Formula, Symmetry, Theory, Volume per atom [A^3/atom]
GaLuO3, #44, MACE-MPA-0+D3(BJ) (machine-learned potential), 11